With MACE-MPA-0+D3(BJ) (machine-learned potential), we obtain for P-AuBr (under uniaxial strain of -4.5% in the [100] direction) an E(ε) − E(0) of 2.147 meV per atom and a longitudinal stress in uniaxial tension (+) or compression (−) of -0.558 GPa.
Calculations on orthorhombic Pb2ZrSnO6 (No. 38) ((100) biaxial strain, ε = -1.5%) with PET-OMAD-S (machine-learned potential) yield an E(ε) − E(0) of 5.807 meV per atom and an average of the two in-plane principal stresses (tension taken as positive) of -4.581 GPa.
Calculations on monoclinic Pb3ZrTi2O9 (No. 6) (under uniaxial strain of -0.8% in the [001] direction) with DFT-PBEsol yield an E(ε) − E(0) of 0.445 meV per atom and a longitudinal stress in uniaxial tension (+) or compression (−) of -1.335 GPa.
Calculations on Hf3TiN4 (Pmm2) (-2.25% uniaxial strain along [001]) with PET-OMat-S (machine-learned potential) yield an E(ε) − E(0) of 7.595 meV per atom and a longitudinal stress in uniaxial tension (+) or compression (−) of -9.464 GPa.
Calculations on orthorhombic CaMoO3 (No. 63) (under biaxial strain of -4.5% in the (001) plane, other dimensions fixed) with PET-OMat-S (machine-learned potential) (remark: doubtful: it relaxed to a cell whose proportions differ from the given one's by over 8%) yield an E(ε) − E(0) of 54.28 meV per atom and an average of the two in-plane principal stresses (tension taken as positive) of -17.59 GPa.
Calculations on β-BiI ((001) biaxial strain, ε = +4.5%) with PBE+D3(BJ) yield an E(ε) − E(0) of 17.73 meV per atom and an average of the two in-plane principal stresses (tension taken as positive) of 1.474 GPa.
Calculations on trigonal Ga5InN6 (No. 156) ((0001) biaxial strain, ε = +0.5%) with GFN1-xTB (tight binding) yield an E(ε) − E(0) of 0.408 meV per atom and an average of the two in-plane principal stresses (tension taken as positive) of 0.958 GPa.
With DFT-PBEsol, we obtain for rhombohedral AlBNAs (No. 160) ((0001) biaxial strain, ε = -2.25%) an E(ε) − E(0) of 16.31 meV per atom and an average of the two in-plane principal stresses (tension taken as positive) of -9.507 GPa.